{"formula": "ScCrZn4", "sg": "F-43m", "xc": "r2SCAN", "electrons per atom (filled shells, Sc 3d)": 2.2, "band centre from the Fermi level (filled shells, Sc 3d) [eV]": -2.15, "electrons per atom (filled shells, Cr 3d)": 5.2, "band centre from the Fermi level (filled shells, Cr 3d) [eV]": -2.25, "electrons per atom (filled shells, Zn 3d)": 10, "band centre from the Fermi level (filled shells, Zn 3d) [eV]": -7.94}
{"formula": "B6MnY2", "sg": "No. 55", "xc": "r2SCAN", "nearest neighbours (B–B) [Å]": 1.72, "nearest neighbours (Mn–B) [Å]": 2.31, "nearest neighbours (Y–B) [Å]": 2.57}
{"formula": "Nb5Ru6Ta", "sg": "No. 65", "xc": "r2SCAN", "interband ε2 (0.5 eV)": 41, "interband ε2 (0.75 eV)": 68, "interband ε2 (1 eV)": 43, "interband ε2 (1.25 eV)": 31, "interband ε2 (1.5 eV)": 28, "interband ε2 (2 eV)": 26}
{"formula": "Au2BaSe4Sn", "sg": "No. 20", "xc": "r2SCAN+SOC", "valence spin splitting [meV]": 0.00, "valence spin splitting coefficient α [eV Å]": 0.12, "conduction spin splitting [meV]": 0.00, "conduction spin splitting coefficient α [eV Å]": 0.13}